Calculated properties

r²SCAN+SOC predicts that CsNa$_2$Au$_3$Br$_6$ [C2/m] has a cell volume per atom of 38.6 Å3/atom.
DFT-PBEsol predicts that Ti$_6$In$_2$C [P4/mmm] has a cell volume per atom of 15.9 Å3/atom.
DFT-HSE06 predicts that zinc-blende Si$_{0.5}$Ge$_{0.5}$ (+3.6% uniaxial deformation along [001]) has a cell volume per atom of 21.8 Å3/atom.
DFT-r2SCAN predicts that Mo$_2$PtCu [Pmm2] has a cell volume per atom of 14.4 Å3/atom.
PBEsol+U+D3(BJ)-ATM predicts that ZnInGaTe$_2$Se$_2$ [C2] has a cell volume per atom of 27.0 Å3/atom.
DFT-r2SCAN predicts that ordered CdS$_{0.5}$Se$_{0.5}$ [P$\bar{4}$m2] has a cell volume per atom of 27.1 Å3/atom.
optPBE-vdW predicts that Na2YScSe4 [P2/m] has a cell volume per atom of 24.7 Å3/atom.
OFR2 gives InGaN2 [P2/m] a cell volume per atom of 11.1 Å3/atom.
PET-MAD-S 1.6 (machine-learned potential) predicts that Au2Zn [C2/m] has a cell volume per atom of 16.4 Å3/atom.
PET-OMAD-S (machine-learned potential) gives BePbSn$_2$Te$_4$ [P2/m] a cell volume per atom of 28.3 Å3/atom.
PET-OMat-S (machine-learned potential) predicts that CaBi [P6$_3$/mmc] has a cell volume per atom of 35.5 Å3/atom.
DFT-r2SCAN predicts that Ti2TaSb [P4/mmm] has a cell volume per atom of 18.0 Å3/atom.